Computed values

Crystal, Space group, System, Theory, Remark, Result
In2Sb4Te9, Cm, -, MACE-MPA-0+D3(BJ) (machine-learned potential), -, volume 31.0 Å^3/atom
Cd6MgZnS6Se2, Fmm2, -, DFT-r2SCAN, -, ΔE_f -0.90 eV per atom
ZrTiSe₂Te₂, -, "neutral V_Se defect in a sheet, 36-atom supercell", DFT (LDA), -, electron work function 5.12 eV
CoRu₃Ni₃, Imm2, -, DFT-r2SCAN, -, volume 12.0 Å^3/atom
Li₄Sr₂AsPH₂, Amm2, -, DFT-PBEsol, -, m_h* (harmonic average over directions) 0.389 m0; G_VRH 32.06 GPa; Hill Young's modulus E_H 76.45 GPa; highest Γ-point phonon frequency of the simulation cell 1042 cm^-1; energy relative to the composition-weighted average of Li₂SrAsH and Li₂SrPH in their Cmcm forms 1.448 meV per atom; VRH Poisson's ratio 0.192
CoNiCu₂, P-6m2, "(11-20)-oriented surface, slab thickness = 4.9 Å", DFT-PBEsol, -, E_surf 2.34 J/m²
alpha-cristobalite GeO2, P41212, "(100) surface, 10.0 Å film", PBEsol+D3(BJ), doubtful: it includes the strain energy of another functional's geometry, E_surf 0.54 J/m²
Ta₆VC₇, R-3m, "W_Ta defect (site 1 of 3), doped with 16.7% tungsten", DFT-r2SCAN, -, DOS near E_F (about ±0.4 eV) 0.363 states/eV per atom